First-principles data

Compound; Space group; Case; Theory; Result
K₂SiTe₃; No. 2; -; r²SCAN+rVV10; heat of formation -0.8 eV atom⁻¹
Pr₂PbN (praseodymium lead nitride); No. 194; -; r2SCAN meta-GGA; heat of formation -1.1 eV atom⁻¹
CaBr₂O₄; No. 12; -; r2SCAN meta-GGA; "electronic part of the relative permittivity (ε_el) 4.11; wavenumber of the lowest optical phonon at the Γ point 68 cm⁻¹; highest Γ-point phonon frequency including LO–TO splitting 714 cm⁻¹"
stannite-type InMn₂CuSe₄; -; -; r2SCAN meta-GGA; magnetic moment 0.0 μ_B/atom
SrCaPb₂S₄ (strontium calcium lead sulfide); No. 129; -; r2SCAN meta-GGA; conduction-band effective mass 0.25 m_e
Li-Mo-Rh compound LiMoRh₆; No. 187; -; r2SCAN meta-GGA; calculated band-gap energy 0.0 eV
Al₂LiSbO₆; No. 146; -; HSE06 hybrid DFT; volume per atom 9 Å³ per atom
Sc2IrPd; Fm-3m; -; GGA-PBEsol; volume per atom 17 Å³ per atom
Zr2TiNbSb2; P-4m2; -; r2SCAN meta-GGA; bulk modulus B 133 GPa
LiYRuH₆ (lithium yttrium ruthenium hydride); No. 216; -; r2SCAN meta-GGA; heat of formation -0.6 eV atom⁻¹
Cs₂Te₃ (cesium telluride); No. 36; -; r²SCAN+rVV10; volume per atom 45 Å³ per atom
Pb₂C₂O₄Cl₂; No. 12; -; HSE06 hybrid DFT; calculated direct gap E_g^dir 4.38 eV
RbTlI₄ (rubidium thallium iodide); No. 107; -; r²SCAN, of the electrons alone; refractive index 2.254
BaAl2Se4; Cccm; -; r2SCAN meta-GGA; heat of formation -1.5 eV atom⁻¹
ThIr₂Si₂ (thorium iridium silicide); No. 139; -; r2SCAN meta-GGA; "electrical resistivity due to phonon scattering at 300 K along the least resistive direction 11.51 micro-ohm cm; electrical resistivity anisotropy ratio (max/min) 2.54; Ziman resistivity ρ_e-ph at T = 77 K (r²SCAN) 2.81 micro-ohm cm; r2SCAN phonon-limited TCR at 300 K 0.383 % per K; Drude momentum relaxation time at T = 300 K calculated with r²SCAN 16.7 fs; unscreened plasma frequency ω_p from the r²SCAN functional 3.89 eV"
LuScP2O8; P2/c; temperature: 300; Boltzmann equation in PET-MAD, on a structure that the potential relaxed and DFT didn't; "wave-like tunneling fraction of κ_L at 300 K from the Boltzmann transport equation with a machine learning potential 5 %; relative contribution of four-phonon processes to the scattering of heat-carrying modes at 300 K, from the Boltzmann transport equation with a machine-learned potential 4 %; Λ_50 at 300 K (phonon BTE, MLIP) 40.2 nm"
Ca₂P₂O₇; No. 12; -; r2SCAN meta-GGA; "frequency of the most intense infrared-active mode 1077 cm⁻¹; IR intensity of the strongest mode 1778 km/mol per formula unit; volume-normalized sum of all IR mode intensities 58.72 km/mol per Å³; fraction of the total IR intensity in the strongest line 21 %; ω_max(Γ) without LO-TO splitting 1105 cm⁻¹"
Mn₃GeC; No. 221; -; r2SCAN meta-GGA; magnetic moment 0.0 μ_B/atom
RbPb₄CuTe₅ (rubidium lead copper telluride); No. 82; -; r2SCAN meta-GGA; heat of formation -0.5 eV atom⁻¹
ZnCu₂SiTe₄; No. 31; -; r2SCAN meta-GGA; total (electronic + ionic) dielectric constant 12
NbGeSb; No. 129; -; r2SCAN meta-GGA; heat of formation -0.4 eV atom⁻¹
AlSr₂SbO₆; No. 146; -; HSE06 hybrid DFT; heat of formation -2.5 eV atom⁻¹
CaMg₂Si₃ (calcium magnesium silicide); No. 191; -; GGA-PBEsol; "volumetric mass density 2.46 g/cc; DOS at E_F 0.46 per eV per atom"
BeNaPO₄; No. 14; -; r²SCAN+rVV10; volume per atom 11 Å³ per atom
KSbTe; No. 67; -; r²SCAN+rVV10; magnetic moment 0.0 μ_B/atom
Tl₂HgI₄ (thallium mercury iodide); No. 121; -; HSE06 hybrid DFT; calculated band-gap energy 2.1 eV
SnV₂C MAX phase; -; -; r2SCAN meta-GGA; "ρ_ph(300 K) along the best-conducting direction (r2SCAN) 20.22 micro-ohm cm; r2SCAN electrical resistivity anisotropy ratio (max/min) 2.12; Ziman resistivity ρ_e-ph at T = 77 K (r²SCAN) 2.58 micro-ohm cm; r2SCAN phonon-limited TCR at 300 K 0.41 % per K; Drude momentum relaxation time at T = 300 K calculated with r²SCAN 8.7 fs; unscreened plasma frequency ω_p from the r²SCAN functional 4.79 eV"
Ra2AcTaO6; R3; -; r2SCAN meta-GGA; high-frequency dielectric constant ε_∞ (r2SCAN) 3.97
ZnGa₃As₄ (zinc gallium arsenide); No. 215; -; r2SCAN meta-GGA; "volumetric mass density 5.28 g/cc; energy above the convex hull of competing phases 51 meV/atom; E_coh 3.03 eV atom⁻¹; DOS at E_F 0.33 per eV per atom"
Rh-Ir-Al compound RhIrAl₂; No. 123; -; r2SCAN meta-GGA; electrical resistivity at 300 K 5 micro-ohm cm
GaN₄O₄F₇; No. 1; -; r²SCAN+D4; volume per atom 13 Å³ per atom
LiPdH₂ (lithium palladium hydride); No. 123; -; r2SCAN meta-GGA; heat of formation -0.3 eV atom⁻¹